{"formula": "monoclinic PbPtO4", "sg": "P2/m, no. 10", "xc": "DFT (PBEsol)", "formation energy [eV/atom]": -0.73}
{"formula": "SrAuAl3", "sg": "I4mm", "xc": "DFT (PBEsol)", "resistivity times mean free path, ρλ (along c) [10⁻¹⁶ Ω m²]": 15.13, "Poisson's ratio (Hill average)": 0.273, "longitudinal speed of sound in a polycrystal [km/s]": 4.673, "transverse speed of sound in a polycrystal [km/s]": 2.612, "elastic Debye temperature [K]": 313.7}
{"formula": "rhombohedral Ge4SSeTe2", "sg": "R3m, no. 160", "case": "-1.5% equibiaxial strain in (0001)", "xc": "HSE12s", "volume [Å³/atom]": 24.5}
{"formula": "tetragonal Ba4PbTeSe4", "sg": "I4/m, no. 87", "xc": "DFT (PBEsol)", "elastic constant C13 [GPa]": 12.87, "elastic constant C33 [GPa]": 98.31, "elastic constant C44 [GPa]": 13.42, "Poisson's ratio (Hill average)": 0.274, "longitudinal speed of sound in a polycrystal [km/s]": 3.466, "transverse speed of sound in a polycrystal [km/s]": 1.934}
{"formula": "LaScNb2O8", "sg": "I-4", "xc": "DFT (PBEsol)", "hole mass (harmonic mean over directions) [m_e]": 1.683}
{"formula": "trigonal Nb2CuCS2", "sg": "P3m1, no. 156", "case": "(11-20) plane strained biaxially by -1.5%, remaining dimensions unchanged", "xc": "DFT (r2SCAN)", "lowest optical phonon at the zone centre (negative if imaginary) [cm⁻¹]": 98.77}
{"formula": "RbAuTeSe2", "sg": "C2/c", "xc": "DFT (r2SCAN)", "calculated band gap [eV]": 1.31}
{"formula": "tetragonal NbWRu6Si4", "sg": "I4/mmm, no. 139", "xc": "DFT (r2SCAN)", "remark": "without LO-TO splitting", "highest zone-center phonon frequency [cm-1]": 424}
{"formula": "gray arsenic", "xc": "r²SCAN+D3(BJ)", "lattice constant a [Å]": 3.757, "lattice constant c [Å]": 10.61, "density [g/cm³]": 5.757, "mean distance to the nearest neighbour [Å]": 2.513, "shortest distance from As to its first shell of neighbours [Å]": 2.513, "longest distance from As to its first shell of neighbours [Å]": 2.513, "lab value": "a = 3.76, c = 10.548 Å (trigonal), density = 5700 kg/m³ (grey, rhombohedral)"}
{"formula": "tetragonal LiCuSc2Se4", "sg": "I-42m, no. 121", "case": "strained +3.6% in shear between [100] and [001]", "xc": "DFT (r2SCAN)", "lowest optical phonon at the zone centre (negative if imaginary) [cm⁻¹]": 60.02, "mean electronic relative permittivity": 6.238, "long-wavelength refractive index (mean over directions)": 2.498}
{"formula": "orthorhombic AgSbS3", "sg": "Cmcm, no. 63", "xc": "DFT (PBEsol)", "shear modulus (Hill average) [GPa]": 17.30, "Young's modulus (Hill average) [GPa]": 47.49, "highest zone-centre vibration of the computed cell [cm⁻¹]": 442.6, "Poisson's ratio (Hill average)": 0.373, "longitudinal speed of sound in a polycrystal [km/s]": 4.079, "transverse speed of sound in a polycrystal [km/s]": 1.836}
{"formula": "HfAgSi", "sg": "P-6m2", "xc": "hybrid DFT (HSE06)", "remark": "doubtful: it includes the strain energy of another functional's geometry", "formation energy [eV/atom]": -0.23}
{"formula": "monoclinic NiPt2Au9", "sg": "C2/m, no. 12", "case": "+1.5% equibiaxial strain in (001)", "xc": "EAM (force field)", "energy relative to the unstrained cell [meV/atom]": 4.474, "mean in-plane stress, positive in tension [GPa]": 2.811}
{"formula": "trigonal AuPbAs", "sg": "P3m1, no. 156", "case": "at the lattice parameters of AuSbAs", "xc": "DFT (LDA)", "density of states within about 0.2 eV of the Fermi level [states/eV per atom]": 0.451}
{"formula": "trigonal Sn2PtS3Se3", "sg": "P3m1, no. 156", "case": "-2.4% axial strain in the [0001] direction", "xc": "r²SCAN+D3(BJ)", "volume [Å³/atom]": 22.6}
{"formula": "triclinic Na2BeGeSe3S", "sg": "P1, no. 1", "xc": "PET-MAD-S 1.6 (machine-learned potential)", "volume [Å³/atom]": 23.2}
{"formula": "orthorhombic SrN6", "sg": "Fddd, no. 70", "xc": "SevenNet-l3i5 (machine-learned potential)", "formation energy [eV/atom]": -0.26, "lab value": "formation enthalpy = 1.7 kcal/mol"}
{"formula": "rhombohedral GaAl6P7", "sg": "R3m, no. 160", "xc": "hybrid DFT (HSE06)", "mean electron effective mass [m_e]": 0.32}
{"formula": "tetragonal V2Te", "sg": "I4/mmm, no. 139", "xc": "MS2", "formation energy [eV/atom]": -0.03}
{"formula": "cubic Sc3GeO", "sg": "Pm-3m, no. 221", "xc": "hybrid DFT (HSE06)", "remark": "doubtful: it includes the strain energy of another functional's geometry", "formation energy [eV/atom]": -1.52}
{"formula": "YScInN3", "sg": "I4mm", "case": "+0.8% biaxial strain in the (001) plane", "xc": "DFT (r2SCAN)", "volume [Å³/atom]": 13.1}
{"formula": "rhombohedral Au2GeSb", "sg": "R3m, no. 160", "xc": "DFT (r2SCAN)", "volume [Å³/atom]": 21.8}
{"formula": "La4ZrPb3O4", "sg": "I4mm", "xc": "HSE12s+SOC", "volume [Å³/atom]": 24.3}
{"formula": "cubic Sr2TlTaO6", "sg": "Fm-3m, no. 225", "xc": "PET-MAD-S 1.6 (machine-learned potential)", "volume [Å³/atom]": 14.4}